Computed values

Ba3Cu6SiGe2 (C2/m) was studied in HSE06 hybrid DFT, where its mean atomic volume equals 22 Å^3/atom.

Ir2Cu3 (R-3m, #166) was studied in r2SCAN meta-GGA, where its mean atomic volume equals 13 Å^3/atom.